Computed values

Calculations on Mo(s) growth from the gas-phase reactants MoF5 + 5 SiH(CH3)3 with 5 SiF(CH3)3 and 5/2 H2 as gaseous by-products with rev-vdW-DF2 (remark: this method missed its lab check, putting depositions too far uphill) yield an electronic energy change of the reaction, ΔE of -6.32 eV, a Gibbs free energy of reaction at 200 °C and 1 bar partial pressure of each gas of -6.94 eV, a Gibbs free energy of reaction at 300 °C and 1 bar partial pressure of each gas of -7.05 eV and a Gibbs free energy of reaction at 400 °C and 1 bar partial pressure of each gas of -7.17 eV.